{"formula": "Lu₃O₄", "sg": "C2/m", "xc": "r2SCAN+rVV10", "magnetic moment [μB/atom]": 0.00}
{"formula": "NaCaSb", "sg": "P-62m", "xc": "r2SCAN meta-GGA", "magnetic moment [μB/atom]": 0.00}
{"formula": "TiMo₄Fe₃", "sg": "R3̄m", "xc": "DFT (PBEsol)", "magnetic moment [μB/atom]": 0.51}
{"formula": "La₂NiO₅", "sg": "Cccm", "xc": "r2SCAN+U", "magnetic moment [μB/atom]": 0.12}
{"formula": "MoSi₂O₇", "sg": "Pnc2", "xc": "r2SCAN+rVV10", "magnetic moment [μB/atom]": 0.00}
{"formula": "AlPS₄", "sg": "P4̄2c", "xc": "r2SCAN+rVV10", "magnetic moment [μB/atom]": 0.00}
{"formula": "NaLaRu₄As₄", "sg": "P4/mmm", "xc": "r2SCAN meta-GGA", "magnetic moment [μB/atom]": 0.00}
{"formula": "CaCeBiAuO6", "sg": "Pm", "xc": "r2SCAN meta-GGA", "magnetic moment [μB/atom]": 0.00}
{"formula": "Si₂Te₃", "sg": "P1", "xc": "rev-vdW-DF2", "magnetic moment [μB/atom]": 0.00}
{"formula": "LaMoN3", "sg": "P31c", "xc": "r2SCAN meta-GGA", "magnetic moment [μB/atom]": 0.00}
{"formula": "W₂NiC₂", "sg": "P6₃/mmc", "xc": "r2SCAN meta-GGA", "magnetic moment [μB/atom]": 0.00}
{"formula": "Zn₈Se₇S", "sg": "C2", "xc": "HSE06 hybrid DFT", "magnetic moment [μB/atom]": 0.00}
{"formula": "Cu₃InO₆", "sg": "C2/m", "xc": "r2SCAN meta-GGA", "magnetic moment [μB/atom]": 0.00}
{"formula": "LiBeP", "sg": "P6₃mc", "xc": "r2SCAN meta-GGA", "magnetic moment [μB/atom]": 0.00}
{"formula": "Nb₆Mn₆BeSi₄B", "sg": "P6̄2m", "xc": "r2SCAN meta-GGA", "magnetic moment [μB/atom]": 0.00}
{"formula": "CrV3O7", "sg": "P-1", "xc": "r2SCAN+U", "remark": "the magnetic order is undecided", "magnetic moment [μB/atom]": 0.64}
{"formula": "WSi₂B₂", "sg": "Aea2", "xc": "r2SCAN meta-GGA", "magnetic moment [μB/atom]": 0.00}
{"formula": "CuZn2O3", "sg": "C2/c", "xc": "r2SCAN meta-GGA", "magnetic moment [μB/atom]": 0.00}
{"formula": "Au₂MoS₄", "sg": "P1̄", "xc": "r2SCAN+rVV10", "magnetic moment [μB/atom]": 0.00}
{"formula": "Mg₃RuO₅", "sg": "Cmcm", "xc": "r2SCAN meta-GGA", "remark": "the magnetic order is undecided", "magnetic moment [μB/atom]": 0.00}
{"formula": "Rb₂LuIrO₆", "sg": "Fm3̄m", "xc": "r2SCAN meta-GGA", "magnetic moment [μB/atom]": 0.00}
{"formula": "Ca2Fe2TaN5", "sg": "Pbam", "xc": "r2SCAN meta-GGA", "magnetic moment [μB/atom]": 0.00}
{"formula": "Zr₂Nb₄Mn₁₂Ga₉C₉", "sg": "C2/m", "xc": "r2SCAN meta-GGA", "magnetic moment [μB/atom]": 0.00}
{"formula": "NiScAlS₄", "sg": "P4/nmm", "xc": "r2SCAN+rVV10", "magnetic moment [μB/atom]": 0.00}
{"formula": "K16LiV8Mn7H48", "sg": "P-3m1", "xc": "r2SCAN+rVV10", "magnetic moment [μB/atom]": 0.17}
{"formula": "Na₂CoAlO₄", "sg": "R3̄m", "xc": "r2SCAN meta-GGA", "magnetic moment [μB/atom]": 0.00}
{"formula": "InTa₂N₂", "sg": "P3̄m1", "xc": "r2SCAN meta-GGA", "remark": "the magnetic order is undecided", "magnetic moment [μB/atom]": 0.06}
{"formula": "Al₂CO", "sg": "Pna2₁", "xc": "r2SCAN meta-GGA", "magnetic moment [μB/atom]": 0.00}
{"formula": "Be3WN4", "sg": "I-42m", "xc": "r2SCAN meta-GGA", "magnetic moment [μB/atom]": 0.00}
{"formula": "CoSbTe", "sg": "Pmn2₁", "xc": "r2SCAN meta-GGA", "magnetic moment [μB/atom]": 0.00}
{"formula": "NpPd₂Sb", "sg": "P2₁/c", "xc": "r2SCAN+rVV10", "magnetic moment [μB/atom]": 1.01}
{"formula": "BaLaTaVO₆", "sg": "P1", "xc": "r2SCAN meta-GGA", "magnetic moment [μB/atom]": 0.00}